Computed values

| Formula | Space group | System | Functional | Remark | Result |
|---|---|---|---|---|---|
| CoCaN | No. 131 | - | r2SCAN meta-GGA | - | magnetic moment 0.00 μB per atom |
| Zr₂MgO₅ | No. 63 | - | G0W0 with spin-orbit coupling | - | calculated band gap 6.89 eV |
| MgB4 | Pnma | (210) surface | the study of adsorption in HSE06+D4 (starting from r2SCAN's structures) | - | adsorption energy of O by HSE06+D4 -2.02 eV; adsorption energy of S by HSE06+D4 -1.94 eV; adsorption energy of O less that of S by HSE06+D4 -0.081 eV |
| zinc silicate-III | - | - | G0W0 from r2SCAN | - | calculated excess of the least direct gap over the band gap by G0W0, before the exciton 0.00 eV |
| gallium tantalate | No. 12 | - | HSE06 hybrid DFT | - | formation energy -2.54 eV per atom |
| ReTi₇Pb₈O₂₄ | No. 221 | - | HSE06 hybrid DFT | - | calculated band gap 1.58 eV |
| CsCu2TaSe4 | Ama2 | - | r2SCAN+rVV10 | - | volume 27.1 Å³ per atom |
| Sr7BiW16O48 | P1 | - | r2SCAN+U | the magnetic order is undecided | largest atomic moment 0.86 μB; magnetisation 0.19 T; lead of parallel spins over the best other order 0.0 meV per magnetic atom |